1. V12ZnSn3 (Pmmm): r2SCAN magnetic moment per atom 0.00 μB/atom
2. CsCeHgS3 (Cmcm): r2SCAN+rVV10 CBM effective mass 0.40 m₀